First-principles data

The (010) surface of orthorhombic NaO3 (sodium ozonide) in Imm2, no. 44 (16.2 Å thick layer) was studied in HSE06 (remark: doubtful: it includes the strain energy of another functional's geometry), where its γ_surf equals 0.53 J m-2. Within PBEsol, tetragonal Sc5PSe4 (100) in I4/m, no. 87 (12.8 Å thick layer) is found to have a γ_surf of 0.96 J m-2. orthorhombic V2AuS4 (110) in Imm2, no. 44 (12.3 Å thick layer) was studied in rMS-RPBEl (remark: doubtful: it includes the strain energy of another functional's geometry), where its γ_surf equals 0.74 J m-2. tetragonal Zr4Ag3 (100) in I4/mmm, no. 139 (8.4 Å thick layer) was studied in PET-MAD-S 1.6 (machine-learned potential), where its γ_surf equals 1.81 J m-2. tetragonal ordered Mg0.5Cd0.5S (100) in P-4m2, no. 115 (6.1 Å thick layer) was studied in HSE06, where its γ_surf equals 0.53 J m-2. Within TM, tetragonal PdCu2 (001) in I4/mmm, no. 139 (13.4 Å thick layer) (remark: doubtful: it includes the strain energy of another functional's geometry) is found to have a γ_surf of 2.21 J m-2. Within r2SCAN, tetragonal RuNbO4 (100) in P-42_1m, no. 113 (9.6 Å thick layer) is found to have a γ_surf of 1.48 J m-2. Within HISS, monoclinic Ni5Ge (100) in C2/m, no. 12 (3.7 Å thick layer) (remark: doubtful: it includes the strain energy of another functional's geometry) is found to have a γ_surf of 1.54 J m-2. The (001) surface of K2MoO2S2 in C2/c (4.1 Å film) was studied in r2SCAN+rVV10, where its γ_surf equals 0.25 J m-2. Within PBEsol, layered LiMoO2 (10-10) in R-3m, no. 166 (5.6 Å thick layer) is found to have a γ_surf of 1.87 J m-2. Within PBEsol+SOC, tetragonal MnFe2Pt (100) in I4/mmm, no. 139 (3.6 Å thick layer) (remark: not the ground state) is found to have a γ_surf of 2.25 J m-2. Within rev-vdW-DF2, the (11-20) surface of hexagonal ScSe (scandium monoselenide) in P-6m2, no. 187 (16.3 Å thick layer) (remark: doubtful: it includes the strain energy of another functional's geometry) is found to have a γ_surf of 1.02 J m-2. trigonal Nb3VGa2C2 (11-20) in P3m1, no. 156 (4.6 Å thick layer) was studied in PBEsol, where its γ_surf equals 2.66 J m-2. Within r2SCAN, the (101) surface of Nb2Co in I4/mcm (3.8 Å film) is found to have a γ_surf of 2.66 J m-2. Within PBEsol+U+SOC, zircon-type holmium orthovanadate (100) (7.1 Å thick layer) (remark: doubtful: it includes the strain energy of another functional's geometry) is found to have a γ_surf of 0.49 J m-2. Within PET-MAD-S 1.6 (machine-learned potential), tetragonal ordered Hf0.2Ti0.8C (110) in I4/mmm, no. 139 (8.7 Å thick layer) is found to have a γ_surf of 1.91 J m-2. Within HSE06, monoclinic Zn2WO4 (001) in C2/c, no. 15 (10.8 Å thick layer) (remark: doubtful: this method may have relaxed the cell to another structure than the given one) is found to have a γ_surf of 0.73 J m-2. Within HISS, the (100) surface of VW8 in I4/mmm (4.7 Å film) (remark: doubtful: it includes the strain energy of another functional's geometry) is found to have a γ_surf of 4.73 J m-2. Within HSE06, monoclinic In3Al2NP4 (010) in Cm, no. 8 (3.9 Å thick layer) is found to have a γ_surf of 0.60 J m-2. monoclinic MgBiS2Br (100) in C2/m, no. 12 (6.3 Å thick layer) was studied in r2SCAN, where its γ_surf equals 0.42 J m-2. Within MACE-MPA-0 (machine-learned potential), tetragonal YCo2Ge2 (100) in P4/nmm, no. 129 (8.0 Å thick layer) is found to have a γ_surf of 1.44 J m-2. The (010) surface of orthorhombic NaO (sodium peroxide) in Immm, no. 71 (14.5 Å thick layer) was studied in HSE06, where its γ_surf equals 0.51 J m-2. hexagonal Ti4SnC2P (11-20) in P-6m2, no. 187 (6.3 Å thick layer) was studied in r2SCAN, where its γ_surf equals 2.29 J m-2. Within r2SCAN, tetragonal Cs2AgAuCl2Br4 (100) in I4/mmm, no. 139 (3.8 Å thick layer) is found to have a γ_surf of 0.17 J m-2. The (100) surface of TiPd3 in I4/mmm (9.7 Å film) was studied in r2SCAN, where its γ_surf equals 2.01 J m-2. trigonal InAuCuBi (11-20) in P3m1, no. 156 (4.3 Å thick layer) was studied in MS-PBEl (remark: doubtful: it includes the strain energy of another functional's geometry), where its γ_surf equals 0.65 J m-2. tetragonal Sr2MgAg (110) in P4/mmm, no. 123 (11.1 Å thick layer) was studied in PBEsol, where its γ_surf equals 0.50 J m-2. trigonal AgCu4Al3 (11-20) in P3m1, no. 156 (5.5 Å thick layer) was studied in PBEsol, where its γ_surf equals 1.26 J m-2. tetragonal Ru4FeAl5 (110) in P4/mmm, no. 123 (8.4 Å thick layer) was studied in PBEsol, where its γ_surf equals 2.40 J m-2. cubic Cs2GeBr6 (110) in Fm-3m, no. 225 (3.8 Å thick layer) was studied in r2SCAN+SOC (remark: doubtful: it includes the strain energy of another functional's geometry), where its γ_surf equals 0.13 J m-2. hexagonal Nb2CSi (11-20) in P6_3/mmc, no. 194 (8.0 Å thick layer) was studied in r2SCAN+D3(BJ)+SOC (remark: doubtful: it includes the strain energy of another functional's geometry), where its γ_surf equals 2.91 J m-2. Within HSE06, orthorhombic In2Ga3As3Sb2 (100) in Imm2, no. 44 (4.2 Å thick layer) (remark: doubtful: it includes the strain energy of another functional's geometry) is found to have a γ_surf of 0.39 J m-2.